| compound | symmetry | case | theory | remark | result |
|---|---|---|---|---|---|
| Al$_{2}$InN$_{3}$ | P3m1, #156 | Ga substituting for Al (site 2 of 4), 1 in 12 | PET-OMat-S+D3(BJ) (machine-learned potential) | - | substitution energy E$_{sub}$ 1.76 eV |
| (110)-oriented ordered Rb$_{0.5}$K$_{0.5}$Cl surface | P4/mmm, #123 | 9.4 Å film | PBE | - | calculated band gap E$_{g}$ 5.09 eV |
| Janus PtSSe | P3m1, #156 | sheet, 4 layers | r2SCAN | - | work function 5.79 eV |
| Sn$_{2}$Ge$_{2}$TeSe$_{7}$ | - | sheet | LDA | doubtful | work function 5.87 eV |
| (110)-oriented ZnMn surface | Pm$\bar{3}$m, #221 | 8.5 Å film | PBE | not the ground state | mean NN distance 2.600 angstrom; z$_{max}$ − z$_{min}$ of the slab's atomic positions 6.783 angstrom; closest atom–atom distance 2.597 angstrom |
| beta-Ga$_{2}$Se$_{3}$ | - | neutral Se vacancy (site 3 of 3), 30-atom cell, Se-rich | PBEsol | doubtful: it includes the strain energy of another functional's geometry | energy of formation 2.67 eV |
| Li2TaNbO6 | R3 | Ti substituting for Ta, 1 in 4 | LDA+U | - | M$_{tot}$ per cell 0.998 μ_B; max. atomic spin moment m$_{s}$ 0.165 μ_B |
| (010)-oriented CoFeB surface | Ima2, #46 | 10.0 Å film | PET-OMat-S (machine-learned potential) | - | surface energy γ 3.22 J m-2 |
| (10$\bar{1}$1)-oriented PbSb2O6-type SrSb$_{2}$O$_{6}$ surface | P$\bar{3}$1m, #162 | 3.5 Å film | PBEsol | - | electron affinity 4.54 eV |
| (111)-oriented L12 In$_{3}$Sc surface | Pm$\bar{3}$m, #221 | 5.1 Å film | PBE | - | work function 3.78 eV |
| ordered AlP$_{0.75}$As$_{0.25}$ | Amm2, #38 | under -1% of biaxial strain in the (001) plane | SCAN | - | calculated max. energy gap near E$_{F}$ 1.558 eV; calculated energy gap between occupied and unoccupied states 1.558 eV |
| Sn$_{3}$HfSe$_{6}$S$_{2}$ | - | sheet | PBEsol | - | calculated band gap E$_{g}$ 0.24 eV |